Relaxed structures from a DFT study of In on P's site near the interface of Al2O3 on In-terminated InP(001)

They can include metastable forms and reference structures, such as a clean host or a free molecule. Learned potentials proposed many of the starting structures, and made any amorphous part.

A periodic cell (Al58H2In57O98P47, charge -1, net moment 1 μB), relaxed in r2SCAN:
262
Lattice="11.8136 0 0 0 11.8136 0 0.3338 0.4991 31.6408" pbc="T T T"
In 8.923 3.024 0.039
O 7.795 10.91 0.136
In 2.91 2.679 0.277
In 11.298 6.738 0.252
In 0.309 11.581 0.284
In 5.89 0.222 0.354
In 2.974 9.027 1.018
In 8.701 9.274 0.995
P 4.543 4.532 1.312
P 10.013 4.873 1.419
P 7.503 1.728 1.7
P 7.189 7.439 1.781
P 1.426 1.395 1.869
P 1.369 7.374 1.893
P 4.566 10.616 2.029
P 10.514 10.63 2.043
In 0.324 3.711 2.074
In 5.945 3.221 3.075
In 3.139 5.77 3.139
In 8.761 6.096 3.299
In 9.072 0.451 3.364
In 0.072 9.015 3.435
In 5.957 9.019 3.426
In 2.981 0.196 3.474
In 1.184 4.316 4.588
P 4.579 1.724 4.717
P 10.608 1.995 4.673
P 4.391 7.505 4.71
P 7.524 10.615 4.693
P 7.352 4.579 4.756
P 10.266 7.573 4.775
P 1.517 10.508 4.901
In 5.992 0.188 6.192
In 11.797 0.324 6.188
In 8.934 3.119 6.195
In 3.076 3.155 6.223
In 5.92 6.112 6.212
In 8.88 9.126 6.239
In 11.719 6.066 6.261
In 2.989 8.978 6.279
P 1.552 1.682 7.721
P 7.427 1.679 7.707
P 4.488 4.642 7.738
P 1.452 7.546 7.722
P 7.399 7.613 7.691
P 4.476 10.535 7.684
P 10.389 10.581 7.697
P 10.272 4.629 7.793
In 2.99 0.187 9.174
In 8.903 0.21 9.176
In 5.966 3.165 9.18
In 11.854 3.159 9.156
In 2.97 6.101 9.168
In 8.848 6.152 9.207
In 5.934 9.077 9.175
In 11.839 9.085 9.166
P 4.468 1.691 10.646
P 10.388 1.68 10.665
P 1.486 4.657 10.66
P 7.403 4.662 10.688
P 4.466 7.57 10.651
P 10.373 7.605 10.668
P 7.424 10.543 10.658
P 1.49 10.552 10.667
In 5.977 0.249 12.105
In 2.979 3.183 12.085
In 8.931 3.2 12.099
In 2.952 9.033 12.071
In 8.894 9.068 12.126
In 11.841 0.207 12.165
In 5.948 6.133 12.165
In 11.843 6.128 12.152
P 4.454 10.525 13.475
P 1.489 1.766 13.596
P 7.453 1.755 13.577
P 4.453 4.633 13.602
P 10.388 4.633 13.648
P 1.501 7.619 13.641
P 10.331 10.537 13.637
P 7.48 7.572 13.655
In 3.027 0.235 14.895
In 5.98 9.162 14.962
In 8.907 0.292 15.07
In 5.933 3.165 15.069
In 2.983 6.102 15.055
In 11.755 9.015 15.121
In 11.837 3.182 15.174
In 8.938 6.064 15.172
P 4.622 1.462 16.449
P 4.604 7.572 16.435
P 1.405 10.731 16.36
P 7.267 10.762 16.466
P 7.413 4.564 16.643
P 1.548 4.69 16.604
P 10.397 1.642 16.664
P 10.477 7.438 16.747
In 2.973 9.116 17.428
In 8.808 9.118 17.529
In 3.033 2.929 17.651
In 6.315 6.432 17.955
In 0.33 0.423 18.162
In 8.836 2.994 18.162
O 1.491 7.947 18.345
In 6.033 0.351 18.44
In 0.454 6.167 18.449
O 7.287 8.109 18.598
O 1.498 2.018 18.79
O 7.76 1.407 19.137
O 4.42 3.315 19.151
H 9.603 4.063 19.287
O 2.657 10.157 19.287
O 8.594 10.251 19.345
O 4.298 0.684 19.75
O 3.345 5.987 19.656
Al 1.295 9.005 19.719
O 5.605 10.244 19.804
O 0.669 4.59 19.904
Al 7.114 9.301 19.908
Al 4.567 4.823 19.989
O 6.046 5.821 19.963
O 11.398 9.343 19.959
O 11.519 11.783 20.09
Al 1.087 2.915 20.237
Al 10.072 10.659 20.303
Al 3.95 10.847 20.305
O 11.702 6.946 20.609
Al 4.349 2.234 20.735
Al 7.929 1.427 20.944
O 11.373 2.468 21.013
O 6.219 2.188 21.116
Al 3.045 6.807 21.128
O 2.234 8.331 21.078
O 2.56 2.932 21.227
O 9.493 0.457 21.317
Al 0.406 5.497 21.384
O 7.124 8.24 21.376
Al 6.16 6.722 21.527
Al 10.938 8.34 21.473
O 4.714 4.021 21.582
O 9.543 9.541 21.578
O 8.498 3.068 21.691
Al 11.343 0.787 21.764
O 3.143 10.654 21.967
Al 10.221 3.267 22.138
Al 6.66 3.686 22.113
O 2.069 5.65 22.121
O 4.497 6.912 22.122
O 7.271 11.971 22.135
O 4.241 1.175 22.331
O 10.884 4.899 22.389
O 1.198 0.917 22.533
O 6.88 5.45 22.544
Al 3.023 4.079 22.585
O 9.839 7.393 22.619
Al 2.123 9.26 22.602
Al 8.446 8.576 22.658
O 0.305 9.069 22.653
Al 5.916 1.084 22.802
Al 8.917 11.544 23.006
Al 2.813 12.14 22.976
O 10.812 11.479 23.186
O 10.923 2.351 23.479
O 6.455 2.693 23.565
Al 10.207 6.029 23.641
O 1.57 3.735 23.768
O 2.839 8.109 23.767
O 8.516 9.995 23.831
Al 0.976 2.052 23.942
O 4.1 4.752 23.869
Al 3.772 6.569 23.97
O 7.596 7.712 24.009
Al 11.732 10.233 23.957
O 8.782 1.125 24.169
Al 7.173 6.034 24.24
O 1.747 10.344 24.214
O 8.891 5.196 24.432
O 2.75 1.234 24.518
O 6.098 0.454 24.565
O 11.67 6.359 24.607
Al 7.273 1.76 24.8
O 5.286 6.874 24.819
Al 1.135 5.105 24.886
Al 10.241 1.689 25.127
Al 2.355 8.983 25.233
Al 8.145 8.972 25.262
O 12.026 1.43 25.4
Al 5.005 4.537 25.365
O 6.739 4.777 25.41
O 2.563 5.981 25.382
O 10.963 9.582 25.396
O 6.329 9.585 25.529
O 9.427 7.605 25.756
Al 8.49 4.159 25.897
Al 11.327 7.766 25.882
Al 3.679 1.387 26.016
O 10.198 3.36 26.047
Al 5.373 8.194 26.016
Al 6.063 11.252 26.028
O 4.614 2.942 26.099
O 7.805 2.529 26.232
O 3.692 8.763 26.334
O 1.204 8.323 26.372
O 9.72 0.505 26.512
O 1.02 4.3 26.478
O 4.544 11.81 26.709
O 8.548 9.769 26.846
Al 10.241 10.55 26.856
Al 0.74 0.995 26.976
O 4.477 5.332 26.959
Al 2.595 5.115 27.155
O 11.066 6.537 27.24
Al 9.299 6.683 27.25
O 6.54 7.482 27.193
O 12.068 11.193 27.218
O 2.383 1.451 27.262
Al 11.42 3.638 27.326
O 8.609 5.092 27.426
O 6.925 12.109 27.36
Al 8.406 1.309 27.601
Al 2.574 8.092 27.73
Al 4.804 3.634 27.854
O 11.586 2.018 28.08
O 1.887 6.448 28.133
Al 5.54 6.342 28.218
Al 7.587 8.927 28.194
O 3.086 3.806 28.332
O 10.768 9.494 28.37
O 4.134 7.536 28.497
O 5.979 9.725 28.509
Al 5.368 12.118 28.499
O 4.879 2.061 28.608
O 6.123 4.634 28.6
Al 12.05 6.196 28.638
O 8.795 7.554 28.632
O 8.534 2.707 28.743
Al 0.412 10.368 28.74
O 1.987 9.51 28.827
Al 3.083 1.888 28.87
Al 7.846 4.277 28.86
O 11.77 4.461 28.942
O 9.229 12.178 29.074
O 3.654 11.913 29.292
Al 10.715 1.217 29.438
Al 5.15 8.568 29.518
Al 9.918 8.54 29.63
O 8.373 9.63 29.686
O 11.406 7.232 29.836
O 6.134 7.129 29.856
O 11.851 11.709 29.896
Al 3.006 10.478 29.971
Al 8.027 11.291 30.033
O 6.424 12.04 29.962
O 1.977 2.278 30.198
Al 0.636 3.461 30.309
O 8.106 4.856 30.519
O 10.953 2.459 30.736
O 4.176 9.36 30.695
O 10.309 8.79 31.351
O 2.069 10.691 31.425
H 4.751 2.032 31.542
O 1.313 4.44 31.609
In 6.778 6.178 31.572

A periodic cell (Al58H2In57O98P47, charge +2), relaxed in r2SCAN:
262
Lattice="11.8136 0 0 0 11.8136 0 0.3338 0.4991 31.6408" pbc="T T T"
In 0.505 0.032 0.033
O 7.526 10.55 0.033
In 2.69 3.251 0.158
In 11.599 6.164 0.167
In 5.871 11.742 0.392
In 8.837 9.084 0.652
In 2.927 9.035 1.039
P 4.605 4.68 1.3
P 7.379 1.668 1.562
P 10.515 10.693 1.687
P 1.539 1.605 1.769
P 7.347 7.396 1.8
P 1.335 7.368 1.907
P 4.481 10.604 2.118
P 10.659 4.827 2.175
In 11.303 2.528 2.785
In 5.918 3.278 2.996
In 8.828 0.128 3.116
In 3.34 5.907 3.078
In 5.963 8.922 3.346
In 11.734 9.115 3.252
In 8.864 6.157 3.421
In 2.892 0.264 3.453
In 0.885 5.106 3.943
P 4.487 1.833 4.641
P 7.308 4.618 4.704
P 4.372 7.548 4.743
P 7.358 10.582 4.691
P 10.169 1.597 4.782
P 10.242 7.767 4.828
P 1.435 10.515 4.783
In 11.77 0.194 6.217
In 5.894 0.268 6.175
In 8.78 3.207 6.229
In 5.915 6.151 6.211
In 2.912 9.048 6.25
In 11.699 6.189 6.275
In 8.801 9.22 6.29
In 3.15 3.093 6.364
P 1.424 1.764 7.633
P 4.4 10.599 7.642
P 7.341 1.715 7.707
P 4.422 4.745 7.732
P 10.241 4.684 7.712
P 1.417 7.627 7.728
P 7.344 7.664 7.692
P 10.31 10.625 7.762
In 2.93 0.261 9.153
In 8.834 0.284 9.227
In 5.9 3.213 9.209
In 11.771 3.242 9.175
In 2.902 6.188 9.217
In 8.815 6.195 9.195
In 5.866 9.138 9.175
In 11.781 9.122 9.213
P 4.399 1.738 10.634
P 1.442 10.629 10.642
P 10.341 1.747 10.665
P 1.436 4.702 10.653
P 7.359 4.716 10.663
P 4.424 7.635 10.653
P 10.325 7.628 10.671
P 7.364 10.585 10.652
In 5.924 0.293 12.12
In 2.928 3.232 12.11
In 8.879 3.258 12.122
In 2.91 9.107 12.082
In 8.846 9.109 12.137
In 11.798 0.266 12.184
In 5.913 6.188 12.178
In 11.799 6.167 12.184
P 4.419 10.571 13.485
P 1.453 1.805 13.604
P 7.414 1.79 13.57
P 4.424 4.675 13.592
P 1.469 7.668 13.629
P 10.296 10.578 13.625
P 10.352 4.67 13.659
P 7.448 7.611 13.659
In 2.995 0.278 14.921
In 5.953 9.206 14.981
In 8.879 0.334 15.084
In 5.902 3.204 15.081
In 2.958 6.15 15.062
In 11.724 9.058 15.13
In 11.807 3.22 15.202
In 8.908 6.102 15.196
P 4.585 7.609 16.438
P 1.382 10.757 16.371
P 4.617 1.484 16.451
P 7.261 10.787 16.483
P 1.542 4.719 16.606
P 10.38 1.668 16.674
P 7.391 4.59 16.65
P 10.465 7.469 16.75
In 2.949 9.142 17.445
In 8.8 9.141 17.559
In 3.04 2.958 17.659
In 6.297 6.465 17.964
In 0.321 0.446 18.184
In 8.821 3.016 18.182
O 1.482 7.959 18.365
In 6.04 0.363 18.464
In 0.444 6.183 18.464
O 7.277 8.13 18.619
O 1.503 2.039 18.781
O 7.779 1.406 19.155
O 4.451 3.308 19.15
H 9.595 4.101 19.288
O 2.652 10.167 19.306
O 8.608 10.246 19.389
O 3.4 5.99 19.652
O 4.309 0.683 19.761
Al 1.296 9.006 19.75
O 5.614 10.249 19.829
O 0.703 4.609 19.912
Al 7.12 9.309 19.943
Al 4.612 4.815 19.986
O 6.089 5.818 19.97
O 11.396 9.344 19.999
O 11.535 11.787 20.111
Al 1.113 2.928 20.238
Al 10.089 10.664 20.336
Al 3.959 10.846 20.318
O 11.722 6.959 20.644
Al 4.369 2.23 20.74
Al 7.958 1.413 20.964
O 11.404 2.473 21.014
O 6.244 2.163 21.14
Al 3.089 6.81 21.119
O 2.269 8.33 21.09
O 2.592 2.935 21.221
O 9.522 0.46 21.354
Al 0.447 5.507 21.397
O 7.153 8.244 21.413
Al 6.202 6.714 21.53
Al 10.951 8.352 21.51
O 4.759 4.015 21.579
O 8.523 3.063 21.7
O 9.562 9.583 21.655
Al 11.364 0.8 21.792
O 3.176 10.655 21.988
Al 10.249 3.266 22.134
Al 6.691 3.675 22.117
O 2.118 5.658 22.132
O 4.539 6.917 22.133
O 7.298 11.951 22.164
O 4.26 1.186 22.355
O 10.925 4.894 22.401
O 1.227 0.904 22.55
Al 3.068 4.072 22.578
O 6.925 5.443 22.552
O 9.844 7.399 22.648
Al 2.167 9.257 22.614
Al 8.455 8.583 22.708
O 0.347 9.071 22.673
Al 5.941 1.086 22.803
Al 8.942 11.508 23.022
Al 2.844 12.138 23
O 10.835 11.488 23.247
O 10.946 2.316 23.466
O 6.503 2.689 23.582
Al 10.255 6.027 23.639
O 1.6 3.724 23.749
O 2.9 8.116 23.786
Al 1.006 2.047 23.941
O 4.145 4.756 23.853
Al 3.814 6.566 23.924
O 8.531 9.985 23.906
Al 11.785 10.236 23.97
O 7.597 7.705 24.074
O 8.789 1.091 24.207
Al 7.264 5.996 24.233
O 1.798 10.345 24.243
O 8.949 5.177 24.443
O 2.767 1.248 24.546
O 6.096 0.461 24.595
O 11.731 6.372 24.581
Al 7.289 1.748 24.821
Al 1.178 5.1 24.843
O 5.296 6.798 24.882
Al 10.269 1.61 25.101
Al 2.429 8.988 25.25
Al 8.189 8.951 25.327
O 12.051 1.418 25.408
Al 5.027 4.664 25.381
O 6.787 4.768 25.429
O 2.611 5.947 25.372
O 11.013 9.55 25.396
O 6.368 9.593 25.634
O 9.48 7.58 25.771
Al 8.503 4.106 25.875
Al 11.413 7.765 25.872
Al 3.679 1.47 26.042
O 10.179 3.28 26.001
Al 5.444 8.155 26.026
Al 6.037 11.27 26.043
O 4.569 3.06 26.13
O 7.791 2.483 26.306
O 1.042 4.282 26.439
O 1.286 8.332 26.397
O 3.775 8.745 26.359
O 9.723 0.434 26.561
O 4.545 11.878 26.755
Al 10.308 10.468 26.861
Al 0.787 0.948 26.966
O 4.498 5.412 27.035
O 8.635 9.683 26.951
Al 2.63 5.109 27.098
Al 11.439 3.542 27.215
O 11.175 6.501 27.18
Al 9.424 6.599 27.217
O 0.288 11.145 27.206
O 2.39 1.494 27.302
O 6.591 7.534 27.301
O 8.675 5.031 27.405
O 6.899 12.054 27.429
Al 8.38 1.24 27.626
Al 2.678 8.098 27.756
Al 4.782 3.728 27.883
O 11.541 1.933 28.03
O 2.015 6.437 28.107
Al 5.554 6.406 28.304
Al 7.841 8.756 28.32
O 10.93 9.296 28.337
O 3.045 3.851 28.385
Al 5.337 0.487 28.508
Al 0.363 6.086 28.533
O 4.851 2.166 28.611
O 4.25 7.682 28.609
O 6.128 4.703 28.654
O 8.959 7.365 28.689
Al 0.511 10.256 28.682
Al 7.841 4.393 28.842
O 11.649 4.397 28.796
O 2.116 9.518 28.841
Al 3.034 1.987 28.941
O 8.357 2.706 28.885
O 6.473 9.739 29.003
O 9.106 12.145 29.138
Al 10.733 0.991 29.331
O 3.674 11.994 29.344
Al 10.192 8.286 29.677
Al 5.319 8.601 29.697
O 11.674 7.104 29.798
O 8.788 9.499 29.819
O 11.852 11.544 29.846
Al 7.79 10.999 29.876
O 6.216 7.102 29.963
Al 3.082 10.518 29.988
O 6.389 12.19 29.976
O 1.673 2.133 30.126
Al 0.443 3.413 30.157
O 10.835 2.301 30.623
O 8.21 4.801 30.555
O 4.272 9.45 30.775
H 4.177 2.807 30.871
In 8.769 2.782 30.993
O 1.163 4.656 31.208
O 2.128 10.767 31.433
O 10.371 8.148 31.474
In 6.962 6.159 31.63

A periodic cell (Al58H2In57O98P47, charge +1, net moment 1 μB), relaxed in r2SCAN:
262
Lattice="11.8136 0 0 0 11.8136 0 0.3338 0.4991 31.6408" pbc="T T T"
In 0.493 0.043 0.043
In 6.589 5.654 0.012
O 7.549 10.536 0.034
In 2.699 3.286 0.221
In 11.615 6.163 0.207
In 5.913 11.755 0.406
In 8.848 9.07 0.695
In 2.962 9.109 0.997
P 4.562 4.737 1.369
P 7.383 1.697 1.578
P 10.53 10.68 1.71
P 1.544 1.589 1.772
P 7.372 7.364 1.83
P 1.39 7.455 1.808
P 4.529 10.609 2.124
P 10.839 4.862 2.339
In 11.381 2.535 2.914
In 5.867 3.288 3.031
In 8.831 0.126 3.12
In 3.176 6.026 3.07
In 11.785 9.087 3.256
In 8.914 6.119 3.445
In 5.978 8.899 3.367
In 2.929 0.269 3.45
In 1.07 4.782 4.274
P 4.473 1.842 4.677
P 7.305 4.618 4.714
P 4.36 7.559 4.745
P 7.359 10.576 4.697
P 10.142 1.557 4.817
P 10.269 7.758 4.837
P 1.443 10.533 4.785
In 2.827 3.198 6.121
In 5.877 0.274 6.173
In 8.77 3.202 6.236
In 5.852 6.111 6.216
In 2.914 9.058 6.246
In 11.759 0.175 6.252
In 11.695 6.202 6.316
In 8.792 9.192 6.287
P 4.31 4.658 7.642
P 1.414 1.721 7.664
P 7.327 1.708 7.714
P 10.223 4.678 7.735
P 7.316 7.632 7.68
P 4.398 10.597 7.654
P 1.422 7.646 7.75
P 10.285 10.595 7.778
In 5.822 3.207 9.145
In 2.915 0.249 9.152
In 8.816 0.273 9.226
In 11.758 3.208 9.162
In 2.911 6.152 9.176
In 8.777 6.174 9.198
In 5.856 9.118 9.164
In 11.767 9.113 9.229
P 4.383 1.726 10.637
P 1.422 4.691 10.639
P 7.304 4.685 10.642
P 4.409 7.611 10.643
P 10.321 1.733 10.675
P 10.301 7.608 10.674
P 1.431 10.614 10.66
P 7.347 10.569 10.654
In 5.908 0.283 12.109
In 2.909 3.225 12.094
In 8.844 3.249 12.1
In 2.897 9.081 12.072
In 8.832 9.096 12.131
In 11.784 0.255 12.182
In 11.786 6.147 12.168
In 5.895 6.172 12.165
P 4.404 10.555 13.48
P 1.44 1.798 13.603
P 7.397 1.778 13.571
P 4.406 4.663 13.591
P 10.329 4.654 13.647
P 1.454 7.649 13.628
P 10.281 10.564 13.628
P 7.432 7.597 13.655
In 2.983 0.268 14.911
In 5.941 9.195 14.971
In 8.867 0.326 15.076
In 5.887 3.195 15.072
In 2.945 6.138 15.057
In 11.714 9.046 15.121
In 11.792 3.213 15.188
In 8.896 6.09 15.185
P 4.604 1.474 16.448
P 4.575 7.599 16.435
P 1.369 10.749 16.367
P 7.25 10.777 16.479
P 7.376 4.583 16.647
P 1.527 4.709 16.605
P 10.369 1.663 16.67
P 10.453 7.458 16.747
In 2.942 9.138 17.433
In 8.794 9.136 17.551
In 3.035 2.955 17.656
In 6.291 6.463 17.959
In 0.313 0.448 18.175
In 8.812 3.015 18.172
O 1.481 7.95 18.363
In 6.038 0.361 18.452
In 0.431 6.18 18.454
O 7.275 8.124 18.62
O 1.502 2.034 18.784
O 4.449 3.305 19.149
O 7.774 1.405 19.153
H 9.587 4.093 19.285
O 2.655 10.162 19.3
O 8.61 10.243 19.384
O 3.407 5.99 19.649
Al 1.299 9.003 19.743
O 4.312 0.681 19.761
O 5.615 10.243 19.831
O 0.704 4.609 19.911
Al 7.121 9.306 19.94
Al 4.616 4.812 19.984
O 6.094 5.813 19.969
O 11.401 9.345 19.996
O 11.535 11.788 20.107
Al 1.114 2.928 20.238
Al 10.091 10.664 20.33
Al 3.961 10.842 20.312
O 11.721 6.959 20.642
Al 4.37 2.228 20.74
Al 7.958 1.415 20.96
O 11.405 2.474 21.015
O 6.246 2.168 21.141
Al 3.092 6.809 21.115
O 2.27 8.328 21.085
O 2.594 2.936 21.221
O 9.523 0.461 21.349
Al 0.448 5.508 21.394
O 7.157 8.243 21.413
Al 6.206 6.714 21.526
Al 10.956 8.353 21.508
O 4.759 4.016 21.579
O 9.565 9.58 21.648
O 8.526 3.065 21.701
Al 11.368 0.799 21.786
O 3.177 10.656 21.981
Al 10.252 3.268 22.138
Al 6.696 3.678 22.119
O 2.12 5.659 22.127
O 4.542 6.919 22.128
O 7.3 11.955 22.162
O 4.264 1.185 22.355
O 10.927 4.897 22.401
O 1.231 0.906 22.547
Al 3.071 4.075 22.576
O 6.927 5.447 22.553
O 9.85 7.402 22.647
Al 2.17 9.259 22.607
Al 8.462 8.585 22.706
O 0.351 9.074 22.67
Al 5.945 1.088 22.805
Al 8.946 11.515 23.021
Al 2.846 12.136 23
O 10.84 11.488 23.236
O 10.952 2.321 23.469
O 6.506 2.693 23.583
Al 10.258 6.033 23.643
O 1.605 3.727 23.747
O 2.906 8.121 23.778
Al 1.011 2.048 23.941
O 4.151 4.761 23.851
Al 3.822 6.573 23.926
O 8.54 9.99 23.902
Al 11.79 10.241 23.967
O 7.611 7.711 24.075
O 8.797 1.099 24.201
Al 7.26 6.005 24.237
O 1.806 10.354 24.233
O 8.949 5.184 24.442
O 2.771 1.253 24.542
O 6.109 0.462 24.59
O 11.736 6.375 24.581
Al 7.297 1.752 24.821
Al 1.183 5.104 24.842
O 5.312 6.812 24.869
Al 10.274 1.617 25.107
Al 2.438 8.996 25.242
Al 8.201 8.957 25.328
O 12.057 1.412 25.405
Al 5.033 4.656 25.378
O 6.791 4.772 25.428
O 2.616 5.956 25.363
O 11.023 9.557 25.394
O 6.38 9.601 25.631
O 9.494 7.58 25.771
Al 8.511 4.114 25.876
Al 11.424 7.771 25.878
Al 3.68 1.475 26.043
O 10.191 3.292 25.998
Al 5.456 8.162 26.026
Al 6.043 11.277 26.043
O 4.577 3.06 26.124
O 7.804 2.49 26.302
O 3.786 8.756 26.346
O 1.05 4.288 26.435
O 1.297 8.339 26.386
O 9.727 0.44 26.552
O 4.551 11.886 26.745
O 8.652 9.688 26.945
Al 10.321 10.476 26.865
Al 0.789 0.957 26.971
O 4.506 5.42 27.022
Al 2.636 5.12 27.095
Al 11.447 3.554 27.221
O 11.191 6.505 27.187
Al 9.44 6.601 27.22
O 0.292 11.153 27.211
O 2.392 1.508 27.299
O 6.608 7.535 27.291
O 8.685 5.035 27.407
O 6.905 12.071 27.42
Al 8.39 1.248 27.63
Al 2.687 8.112 27.751
Al 4.79 3.741 27.878
O 11.533 1.94 28.02
O 2.023 6.451 28.102
Al 5.569 6.416 28.301
Al 7.867 8.763 28.323
O 10.945 9.289 28.338
O 3.055 3.863 28.371
Al 5.356 0.507 28.512
O 4.868 2.185 28.609
O 6.139 4.714 28.64
Al 0.375 6.098 28.55
O 4.266 7.696 28.589
O 8.973 7.365 28.69
Al 0.512 10.266 28.693
Al 7.849 4.399 28.848
O 11.665 4.405 28.799
O 2.126 9.536 28.822
Al 3.042 2.007 28.945
O 8.368 2.713 28.888
O 6.496 9.744 28.986
O 9.114 12.146 29.127
Al 10.734 1.008 29.337
O 3.692 12.021 29.316
Al 10.204 8.28 29.692
Al 5.336 8.614 29.68
O 11.687 7.107 29.82
O 8.807 9.501 29.808
O 11.841 11.551 29.848
Al 7.809 10.997 29.883
O 6.219 7.108 29.962
Al 3.098 10.549 29.954
O 6.408 12.189 29.979
O 1.665 2.135 30.105
Al 0.455 3.424 30.171
O 10.835 2.317 30.621
O 8.198 4.811 30.561
O 4.295 9.492 30.732
H 4.14 2.863 30.854
In 8.775 2.803 31.014
O 1.167 4.669 31.216
O 2.156 10.831 31.389
O 10.358 8.125 31.489
